compound & case & theory & remark & result \\
\hline
single In_Si defect 4.4 Å beneath the Si-terminated t-WSi$_{2}$(112) surface & - & rev-vdW-DF2 & - & z(In) − z(top atoms of clean surface) -4.33 Å; In offset from the lattice site 0.09 Å; d$_{min}$(In–Si) 2.67 Å; d$_{min}$(In–W) 2.68 Å; Bader charge on In 0.22 e; greatest distance moved by a host atom 0.24 Å \\
Ru/Si-terminated CsCl-type RuSi(110) with one Ru atom replaced by In at a depth of 2.2 Å & - & rev-vdW-DF2 & - & z(In) − z(top atoms of clean surface) -2.00 Å; In offset from the lattice site 0.21 Å; d$_{min}$(In–Si) 2.68 Å; d$_{min}$(In–Ru) 2.72 Å; Bader charge on In 0.48 e; greatest distance moved by a host atom 0.49 Å \\
In_Co defect 0.7 Å beneath the Si-terminated (111) surface of CoSi$_{2}$ & optimized geometry has In off its nominal site & rev-vdW-DF2 & - & z(In) − z(top atoms of clean surface) 1.42 Å; In offset from the lattice site 2.10 Å; d$_{min}$(In–Si) 2.70 Å; Bader charge on In 0.35 e; greatest distance moved by a host atom 0.14 Å \\
In in place of one Ni atom 0.5 Å below the Ni/Si-terminated NiSi(111) surface & axes b < a < c & rev-vdW-DF2 & a host atom moved far off its site & z(In) − z(top atoms of clean surface) 0.01 Å; In offset from the lattice site 0.68 Å; d$_{min}$(In–Ni) 2.62 Å; d$_{min}$(In–Si) 2.69 Å; Bader charge on In 0.38 e; greatest distance moved by a host atom 1.30 Å \\